DFT results

Calculations on a vacant O site near the interface of orthorhombic-phase HfO2(100) on amorphous SiO2 (site in the amorphous SiO2 film, 1.9 Å off interface 1, CN = 2 (Si)) with HSE (remark: one site in one model; a metastable level; this method missed its lab check; includes rebonding) yield a vertical level for charge +1 → 0 above the VBM of orthorhombic HfO2 of 2.40 eV, a reorganisation energy released in charge state 0 after vertical charge transition from +1 of 1.95 eV and a configuration coordinate displacement ΔQ for the +1/0 transition of 3.1 amu^½ Å.